When a Ti atom (in Cl3Ti; bonded to 3 Cl, and to 2 O of the surface) of the adsorbed product of the step TiCl4 → TiCl3* + Cl* on bare β-Ga2O3(010) (coverage 0.73 per nm²) is calculated with PBEsol ΔSCF on r2SCAN+rVV10 geometries (remark: its lab check passed, but had no case like this; the surface is metastable, as it has a lower form; its calibration, in a metal, may not carry over; the product may have lower forms; less sure, as electrons probably drifted into a level that the hole pulls down; less sure for a transition metal in a compound), the Ti 2p3/2 binding energy (referenced to the vacuum level of the adsorbate-free surface, calibrated to one measured line) is 463.32 eV.
We ran PBEsol ΔSCF on r2SCAN+rVV10 geometries on an O atom (in C8H19O3Ti; bonded to C and Ti; one of 2 alike) of the adsorbed product of the step O-Ti(OtBu)3* + H2O → O-Ti(OH)(OtBu)2* + tBuOH (earlier: Ti(OtBu)4 binds at O-H and loses OtBu as tBuOH) on anatase TiO2(001) hydroxylated to 4.7 terminal OH groups/nm² (adsorbed at a surface density of 0.78 × 10¹⁴ per cm²) (remark: not checked against measurements; the real surface's full reconstruction is left out; the product may have lower forms) and found that its core-level O 1s binding-energy shift (relative to O bonded to C and Ti in gaseous Ti(OtBu)4) is 0.39 eV.